First-principles data

Formula  Case  Functional  Remark  avg. ICOHP (Ag–Ag back bonds, intact), before modification, surface Ag binding 1 added Br [eV]  Average back-bond ICOHP to Ag after surface modification (unbroken bonds, surface Ag with 1 added Br) [eV]
initially unpassivated silver (100) surface with bromine adsorbed to an areal density of 12.0 atoms/nm²  A = 1.33 nm² per surface cell  r2SCAN+rVV10  a rebuilt layer, which a real surface needn't reach; from a provisional projection  -0.60  -0.62